First-principles data

With PBE0-D3(BJ)//ωB97X-D3(BJ), we obtain for the gas-phase dissociative electron attachment e⁻ + ZrCpMe → ZrCp⁻ + CH3 (remark: not checked against measurements) a thermochemical onset at 0 K of 2.31 eV.
Calculations on the gas-phase ion-pair formation e⁻ + BMe2(NSi2H6) → BMe(NSi2H6)⁺ + CH3⁻ + e⁻ with PBE0-D3(BJ)//ωB97X-D3(BJ) (remark: not checked against measurements) yield a thermochemical onset at 0 K of 9.81 eV.
Calculations on the gas-phase dissociative ionization e⁻ + ZnH(SiH3) → ZnH + SiH3⁺ + 2 e⁻ with CCSD(T)//ωB97X-D3(BJ) (remark: not checked against measurements) yield a thermochemical onset at 0 K of 11.08 eV.
With ωB97M-V//ωB97X-D3(BJ), we obtain for the gas-phase dissociative ionization e⁻ + SiFClI2 → SiClI2⁺ + F + 2 e⁻ (remark: not checked against measurements) a thermochemical onset at 0 K of 13.69 eV.
Calculations on the polar dissociation of an isolated Mo(CO)(N2) molecule to Mo(CO)⁻ and N2⁺ by electron impact with CCSD(T)//ωB97X-D3(BJ) (remark: not checked against measurements; a ground state's spin is unsure) yield a thermochemical onset at 0 K of 15.22 eV.
With B2GP-PLYP-D3(BJ)//ωB97X-D3(BJ), we obtain for dissociative electron attachment to gas-phase Lu(OH) giving OH⁻ and Lu (remark: not checked against measurements; an atom's spin-orbit lowering may be too small) a thermochemical onset at 0 K of 4.37 eV.
With CCSD(T)//ωB97X-D3(BJ), we obtain for the F-loss channel forming PFBr⁻ in DEA to gaseous PF2Br (remark: not checked against measurements) a thermochemical onset at 0 K of 3.88 eV.
With PBE0-D3(BJ)//ωB97X-D3(BJ), we obtain for dissociative electron capture by gaseous HCOOH to give HOCH + O⁻ (parent molecule: formic acid) (remark: not checked against measurements) a thermochemical onset at 0 K of 6.28 eV.
With CCSD(T)//ωB97X-D3(BJ), we obtain for the gas-phase dissociative electron attachment e⁻ + InMe2F → InMeF⁻ + CH3 (remark: not checked against measurements) a thermochemical onset at 0 K of 0.71 eV.
Calculations on the gas-phase dissociative electron attachment e⁻ + C6H5F → C6H4F⁻ (SMILES Fc1[c]cccc1) + H (parent molecule: fluorobenzene) with B2GP-PLYP-D3(BJ)//ωB97X-D3(BJ) (remark: not checked against measurements) yield a thermochemical onset at 0 K of 3.17 eV.
Calculations on the gas-phase dissociative electron attachment e⁻ + HNsBu2 → CH3CHNHCH(CH3)CH2CH3 + C2H5⁻ (parent molecule: di-sec-butylamine) with PBE0-D3(BJ)//ωB97X-D3(BJ) (remark: not checked against measurements) yield a thermochemical onset at 0 K of 3.53 eV.
With B2GP-PLYP-D3(BJ)//ωB97X-D3(BJ), we obtain for the gas-phase DEA reaction e⁻ + TiCl → Ti + Cl⁻ (remark: not checked against measurements; a ground state's spin is unsure) a thermochemical onset at 0 K of 0.77 eV.
Calculations on the gas-phase dissociative ionization e⁻ + Ru(acac)(cod) → Ru(acac) + cod⁺ + 2 e⁻ (acac: acetylacetonato, cod: 1,5-cyclooctadiene) with PBE0-D3(BJ)//ωB97X-D3(BJ) (remark: not checked against measurements; a ground state's spin is unsure) yield a thermochemical onset at 0 K of 12.29 eV.
With CCSD(T)//ωB97X-D3(BJ), we obtain for the gas-phase dissociative electron attachment e⁻ + Si(tBu)F2 → Si(tBu)F + F⁻ (remark: not checked against measurements) a thermochemical onset at 0 K of 1.88 eV.
Calculations on the reaction ZnCl2(PH3)(g) + e⁻ → ZnCl(PH3)⁺(g) + Cl(g) + 2e⁻ with r2SCAN-D4//ωB97X-D3(BJ) (remark: not checked against measurements) yield a thermochemical onset at 0 K of 10.75 eV.
Calculations on the gas-phase EI fragmentation pathway TeBr4 + e⁻ → TeBr3 + Br⁺ + 2e⁻ with CCSD(T)//ωB97X-D3(BJ) (remark: not checked against measurements) yield a thermochemical onset at 0 K of 13.48 eV.
With CCSD(T)//ωB97X-D3(BJ), we obtain for the gas-phase ion-pair formation e⁻ + SiMe(NC4H8) → SiMe⁻ + NC4H8⁺ (rearranged) + e⁻ (ligand: pyrrolidino) (remark: not checked against measurements) a thermochemical onset at 0 K of 8.43 eV.
With ωB97M-V//ωB97X-D3(BJ), we obtain for the gas-phase dissociative electron attachment e⁻ + Mo(MeCp)(CO)2(NO) → Mo(CO)2(NO) + MeCp⁻ (remark: not checked against measurements; the double hybrid and the other functionals disagree) a thermochemical onset at 0 K of 3.49 eV.
With B2GP-PLYP-D3(BJ)//ωB97X-D3(BJ), we obtain for the dipolar dissociation (DD) channel e⁻ + TiClBr2 → Br⁻ + [TiClBr]⁺ + e⁻ (gas phase) (remark: not checked against measurements) a thermochemical onset at 0 K of 8.62 eV.
With PBE0-D3(BJ)//ωB97X-D3(BJ), we obtain for the gas-phase dissociative electron attachment e⁻ + SiF2(SH) → SiF(SH) + F⁻ (remark: not checked against measurements) a thermochemical onset at 0 K of 1.41 eV.
With r2SCAN-D4//ωB97X-D3(BJ), we obtain for the gas-phase dissociative ionization e⁻ + Ru(EtCp)Et → RuEt⁺ (rearranged) + EtCp + 2 e⁻ (remark: not checked against measurements) a thermochemical onset at 0 K of 10.86 eV.
With PBE0-D3(BJ)//ωB97X-D3(BJ), we obtain for dissociative electron capture by gaseous GeCl2(PH3) to give GeCl(PH3) + Cl⁻ (remark: not checked against measurements) a thermochemical onset at 0 K of 0.36 eV.
With ωB97M-V//ωB97X-D3(BJ), we obtain for gas-phase dissociative attachment (e + GeF(OH)2 → OH⁻ + GeF(OH)) (remark: not checked against measurements) a thermochemical onset at 0 K of 0.18 eV.
Calculations on the gas-phase dissociative ionization e⁻ + AlCl2(OiPr) → AlCl(OiPr) + Cl⁺ + 2 e⁻ with CCSD(T)//ωB97X-D3(BJ) (remark: not checked against measurements) yield a thermochemical onset at 0 K of 17.95 eV.